First-principles data

According to HSE06 at r2SCAN's lattice, a vacant O site paired with Al on the Y site in cubic Y$_2$O$_3$ (q = -2, point group C1) has a ⟨d(Al–O)⟩ over 2 O neighbors of the defect Al of 1.835 Å.